DFT results

[r2SCAN meta-GGA] KAgC2 [P4/mmm]: energy separation between the two highest valence bands = 0.00 eV